Calculated properties

Ag at the symmetric [1-210] tilt grain boundary with (10-13) boundary plane in hcp Ru (Γ = 1/0.67 atoms/nm²) was studied in DFT-r2SCAN (remark: only its sign was checked against measurements; the host has moments that may be an artifact), where its Rice-Wang change in the work of separation per solute atom (negative if embrittling) (solute left where the cleavage finds it) equals -1.57 eV and its change in the work of separation per area (solute left where the cleavage finds it) equals -0.38 J/m².

Cu at the coincidence interface of Rh(111) with Ti(0001) (one solute atom per 1.00 nm², matched at 16:13 surface cells, rotated by 13.9°, Ti strained by 1.6% and 1.6%) was studied in DFT-PBEsol (remark: the same calculation in r2SCAN missed its lab check; an idealized interface, with no sites tried inside the Ti; a lower structure may exist; the conductor would break within itself first), where its Rice-Wang change in the work of separation per solute atom (negative if embrittling) (solute on the Rh fracture surface) equals -0.22 eV.

B segregated at the Σ5 (210)[001] symmetric tilt grain boundary in fcc Au (Γ = 1/0.76 atoms/nm²) was studied in DFT-r2SCAN (remark: only its sign was checked against measurements), where its Rice-Wang change in the work of separation per solute atom (negative if embrittling) (solute left where the cleavage finds it) equals -0.13 eV and its change in the work of separation per area (solute left where the cleavage finds it) equals -0.03 J/m².

Zn at the Σ13 (431)[-111] symmetric tilt grain boundary in fcc Cu (one solute atom per 0.98 nm²) was studied in DFT-r2SCAN (remark: only its sign was checked against measurements), where its Rice-Wang change in the work of separation per solute atom (negative if embrittling) (solute left where the cleavage finds it) equals -0.06 eV and its change in the work of separation per area (solute left where the cleavage finds it) equals -0.01 J/m².